w-Al0.83Sc0.17N:Gd with Gd at 12.5% of cation sites, stress-free, one Al34Sc8Gd6N48 SQS, most favourable unconstrained ferroelectric reversal path identified in a cell of 48 f.u. by DFT-LDA (remark: not checked against measurements) => polarization switching barrier 48.2 meV per formula unit
polar orthorhombic (Pca21) HfO2 with Ba on 3.12% of the cation sites and compensating vacancies on 1.56% of the O sites, (111) thin film, in-plane biaxial strain +2%, one Hf31BaO63 quasirandom supercell, homogeneous ferroelectric switching along the polar/spacer layer-exchange path by r²SCAN (remark: not checked against measurements) => polarization switching barrier 44.2 meV per formula unit, energy difference between the reversed and initial states at fixed dopant positions 16.7 meV per formula unit, Psp (half the switching charge along c) 42.1 μC/cm²